Formula, Symmetry, System, Method, Remark, Mean electron mass [electron masses]
BaMgC2N4, R-3m, -, mBEEF, -, 0.76
Ba2Sc2O5, P4/mmm, -, r2SCAN, -, 0.73
Mg2Cd5Te7, R3m, +1.5% biaxial strain in the (0001) plane, PBEsol, -, 0.08
PtN2, Pa-3, -1% biaxial strain in the (111) plane, r2SCAN, -, 0.60
Cl, Pbca, under an applied pressure of 6 GPa, HSE06+D3, -, 1.08
C12H4F4At2O2, P-1, -, optPBE-vdW, doubtful, 2.74
Na2CuCl3, I4/mmm, -, SCAN, -, 0.40
CH4N2S, P21212, -, optB88-vdW, -, 1.27